Within GGA-PBEsol, Sr3MgSe2S2 (#99) (4/4 SL) is found to have a volume of 26.3 Å³ per atom.